Computed values

Task: estimate the HSE result for a neutral Te monovacancy (V_Te) (site 2 of 2) in ordered Cd0.5Zn0.5Se0.5Te0.5 (I2_12_12_1) (supercell size: 32 atoms).
Answer: average nearest-neighbor outward relaxation at the defect site -0.218 Å and maximum change in position of a host atom 0.808 Å

Task: estimate the HSE result for a neutral Rb-on-Fr antisite defect (Rb_Fr) in francium rubidium antimonide FrRbSb3 (Fmmm) (supercell size: 30 atoms) (remark: doubtful: the result may have an error that comes from the set-up or the analysis).
Answer: average nearest-neighbor outward relaxation at the defect site -0.023 Å

Task: estimate the r²SCAN result for a neutral Fe monovacancy (V_Fe) in intermetallic Fe2CoAl4 (I4/mmm) (supercell size: 28 atoms).
Answer: average nearest-neighbor outward relaxation at the defect site 0.010 Å and maximum change in position of a host atom 0.055 Å

Q: What does r²SCAN give for a neutral P monovacancy (V_P) in B4PAs2Sb (Pmm2) (supercell size: 32 atoms)?
A: The average nearest-neighbor outward relaxation at the defect site is 0.273 Å and the maximum change in position of a host atom is 0.289 Å.

Task: estimate the HSE result for a neutral Nb monovacancy (V_Nb) in Nb2Cs5S4Br9 (Immm) (supercell size: 40 atoms).
Answer: average nearest-neighbor outward relaxation at the defect site 0.218 Å and maximum change in position of a host atom 0.976 Å

Q: What does r²SCAN give for a neutral Ti monovacancy (V_Ti) (site 3 of 3) in intermetallic Ti5Sn2 (C2/m) (supercell size: 28 atoms)?
A: The average nearest-neighbor outward relaxation at the defect site is -0.028 Å and the maximum change in position of a host atom is 0.115 Å.

Q: What does r²SCAN give for a neutral Ba vacancy in Ba2LaFe3O9 (P-3m1) (45-atom cell)?
A: The average nearest-neighbor outward relaxation at the defect site is 0.036 Å and the maximum change in position of a host atom is 0.076 Å.

Q: What does GGA-PBEsol give for a neutral Ni-on-Cr antisite defect (Ni_Cr) in chromium nickel germanide CrNiGe (Cmcm) (supercell size: 24 atoms)?
A: The average nearest-neighbor outward relaxation at the defect site is -0.005 Å and the maximum change in position of a host atom is 0.057 Å.